Computed values

compound & functional & remark & relative energy of substitutional F, referenced to the most stable F state there [eV] & energy penalty for interstitial occupancy by F relative to its most stable state there [eV] \\
\hline
grain boundary diffusion of F in bcc W along the Σ3(112)[11̄0] symmetric tilt boundary & DFT (r2SCAN) & this method missed its lab check & 0.00 & 0.21 \\